Simulation summary

## Y6W0.75Te0.25O12 in R-3, #148, chemically disordered alloy
hybrid DFT (HSE06) results
band gap to the lowest conduction band at (0.5, 0.5, 0) on the Brillouin zone boundary: 4.68 eV
E_c(k ≈ (0.53, 0.27, 0.07)) − E_VBM: 4.68 eV
gap from the valence-band maximum to the Γ-point conduction-band edge: 4.75 eV